First-principles data

crystal, symmetry, theory, result
orthorhombic Al₅CuIrBa, No. 44, r2SCAN meta-GGA, D(EF) with spin-orbit interaction 0.28 per eV per atom
monoclinic Sn₂Mg₈Si, No. 12, r2SCAN meta-GGA, D(EF) with spin-orbit interaction 0.29 per eV per atom
tetragonal AlIr₂TiY, No. 119, r2SCAN meta-GGA, D(EF) with spin-orbit interaction 0.63 per eV per atom; cohesive energy including spin-orbit coupling 5.99 eV/atom
tetragonal CoLa₄Sb₂, No. 139, r²SCAN+rVV10, D(EF) with spin-orbit interaction 0.75 per eV per atom